- orthorhombic GaB3N3As (#25): PBE+D3(BJ) formation energy from the elements -0.15 eV per atom
- hexagonal HfMn6Ge6 (#191): PET-OMat-S (machine-learned potential) formation energy from the elements -0.31 eV per atom
- orthorhombic Ca4Bi2PN (#38): DFT (PBEsol) formation energy from the elements -0.90 eV per atom
- trigonal AlYO3 (#156): DFT (PBE) formation energy from the elements -3.02 eV per atom [experiment: AlYO3 (perovskite, Pnma): formation enthalpy = -1813.4 kJ/mol (298 K)]
- SrHfTe6, two-dimensional structure: r2SCAN meta-GGA (remark: doubtful: it includes the strain energy of another functional's geometry) formation energy from the elements -0.68 eV per atom
- BaGa2ZrO6 (R32): DFT (PBEsol) formation energy from the elements -2.42 eV per atom
- Sn3N4 (P63): PET-OMAD-S (machine-learned potential) formation energy from the elements 0.20 eV per atom
- orthorhombic AgSn8Sb (#21): MACE-MPA-0 (machine-learned potential) formation energy from the elements 0.06 eV per atom
- cubic LiRhAl2 (#225): DFT (PBEsol) formation energy from the elements -0.70 eV per atom
- CuPt-ordered Ga2PAs: LAK formation energy from the elements -0.52 eV per atom
- RuWO5 (Amm2): r2SCAN meta-GGA (remark: doubtful: it includes the strain energy of another functional's geometry) formation energy from the elements -1.68 eV per atom
- orthorhombic Re3B (#63): DFT (PBE) (remark: doubtful: it includes the strain energy of another functional's geometry) formation energy from the elements -0.20 eV per atom